According to r2SCAN+rVV10, a vacuum-separated HfO2 (010) slab containing 6 cation planes and constructed from the non-centrosymmetric orthorhombic structure (space group Pca2_1) (polar axis: c, adsorbate: O as peroxide, atoms added per face per cell: 1, cell area: 26 Å²) (remark: not checked against measurements) has an average nearest-neighbour bond length in cation plane 1 counted inwards from the surface (mean of upper and lower faces) of 2.117 Å, an average nearest-neighbour bond length in cation plane 2 counted inwards from the surface (mean of upper and lower faces) of 2.108 Å and an average nearest-neighbour bond length in cation plane 3 counted inwards from the surface (mean of upper and lower faces) of 2.130 Å.
According to r2SCAN+rVV10, a vacuum-separated ZrO2 (112) slab containing 8 cation planes and constructed from the tetragonal structure (space group P42/nmc) (1 oxygen per 37 Å² of each face exchanged for 2 fluorine apiece, indices for lattice parameters 3.6, 3.6 and 5.2 Å) (remark: not checked against measurements; it may have no barrier to the lower form; only metastable) has an average nearest-neighbour bond length in cation plane 1 counted inwards from the surface (mean of upper and lower faces) of 2.078 Å, an average nearest-neighbour bond length in cation plane 2 counted inwards from the surface (mean of upper and lower faces) of 2.124 Å, an average nearest-neighbour bond length in cation plane 3 counted inwards from the surface (mean of upper and lower faces) of 2.165 Å and an average nearest-neighbour bond length in cation plane 4 counted inwards from the surface (mean of upper and lower faces) of 2.146 Å.
At the r2SCAN+rVV10 level, a free-standing (100) film of 6 cation layers cut from monoclinic (P21/c) Hf0.5Zr0.5O2 (Hf and Zr in alternate planes, with 2 × (O added as a peroxide) on each face per 27 Å² cell) (remark: not checked against measurements) shows an average nearest-neighbour bond length in cation plane 1 counted inwards from the surface (mean of upper and lower faces) of 2.115 Å, an average nearest-neighbour bond length in cation plane 2 counted inwards from the surface (mean of upper and lower faces) of 2.135 Å and an average nearest-neighbour bond length in cation plane 3 counted inwards from the surface (mean of upper and lower faces) of 2.133 Å.